DFT results

compound	symmetry	case	method	remark	lattice strain Δd/d0 of the (0001) planes [%]
MnGeO3 ilmenite	-	(0001) biaxial strain, ε = +1.6%	DFT (PBEsol)	-	-1.434
Fe2InO4	R-3m	(0001) biaxial strain, ε = -1.5%	DFT (PBEsol)	-	1.588
CrF3	R-3c	+3.6% biaxial strain in the (0001) plane	DFT (PBEsol)	-	-2.212
Ge2Si3C3Sn2	R3m	(0001) biaxial strain, ε = +1%	DFT (PBEsol)	-	-0.402
Zn2SnGeO6	R3	-0.75% biaxial strain in the (0001) plane	DFT (PBE)	-	0.632
Ga3N2P	P3m1	(0001) biaxial strain, ε = +2.4%	r2SCAN meta-GGA	-	-1.049
IrCo	R-3m	-1.5% biaxial strain in the (0001) plane	DFT (PBE)	not the ground state	0.743
rhombohedral Cr2Se3	-	(0001) biaxial strain, ε = +1.2%	DFT (PBE)	-	-1.016
La2CoNi7Zn2	P-6m2	(0001) biaxial strain, ε = +3%	DFT (PBEsol)	-	-2.097
TaN	P-62m	(0001) biaxial strain, ε = -2%	DFT (PBEsol)	-	1.088
Co6ZrSiGe5	P6mm	(0001) biaxial strain, ε = +1.5%	DFT (PBEsol)	-	-0.775
TaNbCN	P-6m2	(0001) biaxial strain, ε = -1%	DFT (PBEsol)	-	0.331
CdSiSeTe2	R3m	(0001) biaxial strain, ε = -3.6%	rVV10	-	2.908
Mg2ZnO3	P3m1	(0001) biaxial strain, ε = +0.8%	DFT-LDA	-	-1.140
Nb3ReS4Se4	P3m1	-2% biaxial strain in the (0001) plane	r2SCAN+D3(BJ)	-	0.547
ordered MoS1.25Se0.75	P3m1	(0001) biaxial strain, ε = -1%	PBE+D3(BJ)	-	0.370